Simulation summary

Formula  Symmetry  Method  Enthalpy of formation [eV per atom]
BiCa8Sb5  I-4  r2SCAN+rVV10  -1.16